DFT results

[RPBE] adsorbed aluminum cluster of 2 atoms on clean TaC(100), lowest form found, unreacted with the surface (remark: the same calculation in r2SCAN+rVV10 missed its lab check): energy gain per atom on clustering of isolated adatoms (positive if clustering is favorable) = 0.27 eV, detachment energy of one atom to an isolated adatom = 0.54 eV, per-atom energy with the bulk metal as zero = 0.24 eV, E_b/n relative to isolated gas-phase atoms (positive = bound) = 2.92 eV
[rev-vdW-DF2] adsorbed Rh cluster of 6 atoms on alpha-cristobalite SiO2 (101) having 4.9 NH2 sites per nm², lowest form found, unreacted with the surface (remark: the same calculation in r2SCAN+rVV10 missed its lab check; may include a change of the surface itself; the surface is metastable, as it has a lower form): energy gain per atom on clustering of isolated adatoms (positive if clustering is favorable) = 1.15 eV, detachment energy of one atom to an isolated adatom = 1.49 eV, per-atom energy with the bulk metal as zero = 2.49 eV, E_b/n relative to isolated gas-phase atoms (positive = bound) = 3.62 eV
[RPBE] Zn4/Ag(111), lowest form found, unreacted with the surface (remark: the same calculation in r2SCAN+rVV10 missed its lab check): energy gain per atom on clustering of isolated adatoms (positive if clustering is favorable) = 0.13 eV, detachment energy of one atom to an isolated adatom = 0.12 eV, per-atom energy with the bulk metal as zero = 0.27 eV, E_b/n relative to isolated gas-phase atoms (positive = bound) = 0.47 eV, E_frag (2 + 2 atoms, fragments adsorbed) = 0.34 eV
[DFT (PBEsol)] adsorbed In 2-mer on O-modified W(110) (2×1 adlayer, θ = 1/2, threefold-coordinated sites), lowest form found, unreacted with the surface (remark: the same calculation in r2SCAN+rVV10 missed its lab check): energy gain per atom on clustering of isolated adatoms (positive if clustering is favorable) = 0.07 eV, detachment energy of one atom to an isolated adatom = 0.14 eV, E_b/n relative to isolated gas-phase atoms (positive = bound) = 2.81 eV
[RPBE] 2-atom Ti cluster on bare CoSi2(111), ending in a Si-Co-Si trilayer, lowest form found, unreacted with the surface (remark: the same calculation in r2SCAN+rVV10 missed its lab check): energy gain per atom on clustering of isolated adatoms (positive if clustering is favorable) = -0.95 eV, detachment energy of one atom to an isolated adatom = -1.90 eV, per-atom energy with the bulk metal as zero = -0.24 eV, E_b/n relative to isolated gas-phase atoms (positive = bound) = 5.06 eV
[r2SCAN+rVV10] Pt3/Rh(111), lowest form found, unreacted with the surface (remark: this method missed its lab check; the slab's magnetism may be an artefact): energy gain per atom on clustering of isolated adatoms (positive if clustering is favorable) = 0.45 eV, detachment energy of one atom to an isolated adatom = 0.93 eV, per-atom energy with the bulk metal as zero = 0.71 eV, E_b/n relative to isolated gas-phase atoms (positive = bound) = 5.40 eV
[DFT (PBEsol)] adsorbed magnesium cluster of 3 atoms on clean RuO2(110), lowest form found, unreacted with the surface (remark: the same calculation in r2SCAN+rVV10 missed its lab check; rests on an intact structure that is metastable against reacting with the surface; the slab's magnetism may be an artefact): energy gain per atom on clustering of isolated adatoms (positive if clustering is favorable) = 0.04 eV, detachment energy of one atom to an isolated adatom = -0.13 eV, per-atom energy with the bulk metal as zero = -1.34 eV, E_b/n relative to isolated gas-phase atoms (positive = bound) = 3.05 eV
[HSE06+D3(BJ)//r2SCAN+rVV10] a 2-atom Pt cluster on monolayer MoTe2, lowest form found, unreacted with the surface (remark: the same calculation in r2SCAN+rVV10 missed its lab check): energy gain per atom on clustering of isolated adatoms (positive if clustering is favorable) = -0.02 eV, detachment energy of one atom to an isolated adatom = -0.04 eV, E_b/n relative to isolated gas-phase atoms (positive = bound) = 3.61 eV
[DFT (PBEsol)] 6-atom Ir cluster on the bare m-WO3(001) surface, lowest form found, unreacted with the surface (remark: the same calculation in r2SCAN+rVV10 missed its lab check; an atom lies within the surface): energy gain per atom on clustering of isolated adatoms (positive if clustering is favorable) = 1.30 eV, detachment energy of one atom to an isolated adatom = 1.51 eV
[HSE06+D3(BJ)//r2SCAN+rVV10] 2-atom W cluster on the bare m-ZrO2(-111) surface, lowest form found, unreacted with the surface (remark: the same calculation in r2SCAN+rVV10 missed its lab check; rests on an intact structure that is metastable against reacting with the surface; the program warned about an electronic state): energy gain per atom on clustering of isolated adatoms (positive if clustering is favorable) = 1.41 eV, detachment energy of one atom to an isolated adatom = 2.83 eV, E_b/n relative to isolated gas-phase atoms (positive = bound) = 3.85 eV
[r2SCAN+rVV10] W_6 on hydroxylated monoclinic HfO2(-111), terminal OH density 2.3 nm⁻², bridging OH density 2.3 nm⁻², lowest form found, unreacted with the surface (remark: this method missed its lab check; rests on an intact structure that is metastable against reacting with the surface; a lower structure may have been missed): energy gain per atom on clustering of isolated adatoms (positive if clustering is favorable) = 2.94 eV, detachment energy of one atom to an isolated adatom = 3.80 eV, per-atom energy with the bulk metal as zero = 3.04 eV, E_b/n relative to isolated gas-phase atoms (positive = bound) = 5.31 eV, E_frag (4 + 2 atoms, fragments adsorbed) = 5.08 eV, E_frag (3 + 3 atoms, fragments adsorbed) = 5.52 eV
[HSE06+D3(BJ)//r2SCAN+rVV10] Zn_2/h-BN monolayer, lowest form found, unreacted with the surface (remark: the same calculation in r2SCAN+rVV10 missed its lab check): energy gain per atom on clustering of isolated adatoms (positive if clustering is favorable) = 0.04 eV, detachment energy of one atom to an isolated adatom = 0.09 eV, E_b/n relative to isolated gas-phase atoms (positive = bound) = 0.27 eV
[DFT (PBEsol)] a 2-atom Sn cluster on Si(111), with one CH3 on each top Si atom, lowest form found, unreacted with the surface (remark: the same calculation in r2SCAN+rVV10 missed its lab check): energy gain per atom on clustering of isolated adatoms (positive if clustering is favorable) = 1.13 eV, detachment energy of one atom to an isolated adatom = 2.26 eV
[r2SCAN+rVV10] adsorbed manganese cluster of 3 atoms on clean TiC(100), lowest form found, unreacted with the surface (remark: this method missed its lab check): energy gain per atom on clustering of isolated adatoms (positive if clustering is favorable) = 0.67 eV, detachment energy of one atom to an isolated adatom = 1.00 eV, E_b/n relative to isolated gas-phase atoms (positive = bound) = 2.64 eV
[DFT (PBEsol)] 6-atom Nb cluster on TiN(111) capped by 1 ML O occupying the N sites of the following layer, lowest form found, unreacted with the surface (remark: the same calculation in r2SCAN+rVV10 missed its lab check; a larger cell may hold a lower, longer shape; an idealized termination): energy gain per atom on clustering of isolated adatoms (positive if clustering is favorable) = -0.13 eV, detachment energy of one atom to an isolated adatom = 0.65 eV, per-atom energy with the bulk metal as zero = 1.72 eV
[RPBE] adsorbed zinc cluster of 5 atoms on clean RuAl(110), lowest form found, unreacted with the surface (remark: the same calculation in r2SCAN+rVV10 missed its lab check): energy gain per atom on clustering of isolated adatoms (positive if clustering is favorable) = 0.07 eV, per-atom energy with the bulk metal as zero = -0.51 eV, E_b/n relative to isolated gas-phase atoms (positive = bound) = 1.25 eV, E_frag (3 + 2 atoms, fragments adsorbed) = -0.18 eV
[r2SCAN+rVV10] a 6-atom Sb cluster on β-Si3N4(10-10) with 4.5 NH2 and 4.5 NH per nm², lowest form found, unreacted with the surface (remark: this method missed its lab check): energy gain per atom on clustering of isolated adatoms (positive if clustering is favorable) = 1.96 eV, detachment energy of one atom to an isolated adatom = 2.42 eV, E_b/n relative to isolated gas-phase atoms (positive = bound) = 2.37 eV, E_frag (4 + 2 atoms, fragments adsorbed) = 0.85 eV, E_frag (3 + 3 atoms, fragments adsorbed) = 1.39 eV
[DFT (PBEsol)] a 4-atom Mo cluster on bare hexagonal La2O3(0001), lowest form found, unreacted with the surface (remark: the same calculation in r2SCAN+rVV10 missed its lab check; a much lower form may have been missed; the program warned about an electronic state; the flat form isn't level): energy gain per atom on clustering of isolated adatoms (positive if clustering is favorable) = 3.20 eV, detachment energy of one atom to an isolated adatom = 4.14 eV, per-atom energy with the bulk metal as zero = 2.77 eV, E_b/n relative to isolated gas-phase atoms (positive = bound) = 4.35 eV, E_frag (2 + 2 atoms, fragments adsorbed) = 2.93 eV
[RPBE] supported Re_6 cluster on bare WC(0001), W-terminated, lowest form found, unreacted with the surface (remark: the same calculation in r2SCAN+rVV10 missed its lab check): energy gain per atom on clustering of isolated adatoms (positive if clustering is favorable) = 0.47 eV, detachment energy of one atom to an isolated adatom = 1.15 eV, per-atom energy with the bulk metal as zero = 0.96 eV, E_b/n relative to isolated gas-phase atoms (positive = bound) = 6.08 eV, E_frag (4 + 2 atoms, fragments adsorbed) = 1.83 eV, E_frag (3 + 3 atoms, fragments adsorbed) = 2.26 eV
[DFT (PBEsol)] Sn4 adsorbed on clean wurtzite ZnO(10-10), lowest form found, unreacted with the surface (remark: the same calculation in r2SCAN+rVV10 missed its lab check; rests on an intact structure that is metastable against reacting with the surface): energy gain per atom on clustering of isolated adatoms (positive if clustering is favorable) = 0.78 eV, detachment energy of one atom to an isolated adatom = 0.79 eV
[DFT (PBEsol)] tin cluster of 5 atoms on Ru(0001) precovered with a complete H layer in fcc threefold hollows, lowest form found, unreacted with the surface (remark: the same calculation in r2SCAN+rVV10 missed its lab check; includes the adatoms' reaction with the surface's H): energy gain per atom on clustering of isolated adatoms (positive if clustering is favorable) = 0.04 eV, detachment energy of one atom to an isolated adatom = -0.16 eV
[HSE06+D3(BJ)//r2SCAN+rVV10] 4-atom Sb cluster on the clean buckled-dimer Ge(100)-p(2×2) surface, lowest form found, unreacted with the surface (remark: the same calculation in r2SCAN+rVV10 missed its lab check; may include a change of the surface itself; the intact adatom is only metastable): energy gain per atom on clustering of isolated adatoms (positive if clustering is favorable) = 0.68 eV
[r2SCAN+rVV10] adsorbed zinc cluster of 5 atoms on clean InP(110), lowest form found, unreacted with the surface (remark: this method missed its lab check; the intact adatom is only metastable; the flat form isn't level): energy gain per atom on clustering of isolated adatoms (positive if clustering is favorable) = 0.05 eV, detachment energy of one atom to an isolated adatom = 0.24 eV
[DFT (PBEsol)] 2-atom Co nanocluster on a bare rutile TiO2(110) support, lowest form found, unreacted with the surface (remark: the same calculation in r2SCAN+rVV10 missed its lab check; an atom lies within the surface; the lowest form lies wholly beneath the top layer; depends on the slab's thickness): energy gain per atom on clustering of isolated adatoms (positive if clustering is favorable) = -0.13 eV, detachment energy of one atom to an isolated adatom = -0.26 eV, per-atom energy with the bulk metal as zero = 1.88 eV, E_b/n relative to isolated gas-phase atoms (positive = bound) = 3.94 eV